| Formula | Symmetry | Case | Method | Remark | Result |
|---|---|---|---|---|---|
| ditungsten nitride | P63/mmc, No. 194 | neutral Xe at an interstitial site, supercell size: 24 atoms, chemical potential limit: W-rich | r²SCAN | doubtful | formation energy 18.20 eV |
| (001) pyrite-type ruthenium diselenide surface | - | d_slab = 12.0 Å | AM05 | - | electron affinity 4.22 eV |